With PBE0-D3(BJ) on r2SCAN+rVV10 geometries, we obtain for one He atom in amorphous SiN:H network in which H makes up 20% of the atoms (Si₄₄N₆₂H₂₆ cell) (site of lowest insertion energy in one supercell, nearest atom of the unperturbed glass 2.11 Å from its center, tightest contact He–H 2.13 Å) (remark: not checked against measurements; the glass is a bond-switching model) a binding energy of the dissolved species in the host (free gas as zero, negative if bound) of 0.03 eV.
Calculations on the I3 (T2) stacking fault on (0001) in Re (P63/mmc) with RPBE on r2SCAN geometries (remark: not checked against measurements) yield a planar fault energy of 47.6 mJ/m².
With rev-vdW-DF2, we obtain for a parallel bilayer of PtS2 on HfS2 in AbC CaB stacking (anion positions in capital letters, lowest plane first, strained to remove the lattice mismatch) (remark: not checked against measurements) a ΔV (top vacuum − bottom vacuum) of 78.1 mV.
Calculations on a surface Al atom (bonded to 3 O, and to N of the adsorbate; 0.3 Å above the adsorbate-free surface's top heavy atom) beside intact adsorbed HNMe2 on bare, unpassivated (0001) surface of the α polymorph of Al₂O₃ (adsorbed at an areal density of 0.73/nm²) with PBEsol ΔSCF on r2SCAN+rVV10 geometries yield an Al 2p3/2 relative binding energy (substrate line set to zero) of -0.38 eV.
Calculations on antipolar orthorhombic (Pbca) Hf0.5Zr0.5O2 (clamped to the polar phase's (111) plane at -3% biaxial strain, in its own lowest orientation, one quasi-random Hf16Zr16O64 cell) with r²SCAN (remark: not checked against measurements) yield a ΔE vs. polar Pca21 film of -22.8 meV per formula unit.
With r2SCAN+rVV10, we obtain for the reaction B-O + H2O → B-OH + H-O of one molecule with one B-O bond in BPSG dielectric containing three boron and two phosphorus atoms per 14 silicon atoms (represented by Si₂₈B₆P₄O₇₅) (one scissile bond (1.37 Å, chosen for a low TS), attacked B center bound to 3 O, leaving-group O to 1 B and 1 Si at 123° to the scissile bond) (remark: the glass is a bond-switching model; other bonds change too) a reaction-energy zero-point correction ΔZPE (free gas and pristine glass as reference) of 0.10 eV.
With r2SCAN + T-matrix and Boltzmann transport, we obtain for the point defect La_Ga in zinc-blende gallium(III) arsenide (F-43m, no. 216) (neutral, La relaxed off-center, defect concentration 1 × 10²⁰ cm⁻³) (remark: this method missed its lab check; rough, as an atom is too loosely held to be harmonic) a κ_L (300 K, boundary MFP 20 nm) of 4.88 W/mK, a κ_L (300 K, boundary MFP 100 nm) of 8.39 W/mK and a κ_L (300 K, boundary MFP 1000 nm) of 12.0 W/mK.
With HSE06 on r2SCAN+rVV10 geometries, we obtain for an 8-layer stack of H-MoTe2 in AbA BcB CaC AbA BcB CaC AbA BcB stacking (stacking listed bottom to top, anions in uppercase) (remark: not checked against measurements) a change in average atomic-site electrostatic potential from layer 7 to layer 8 (numbered from the bottom up) of -58.3 mV.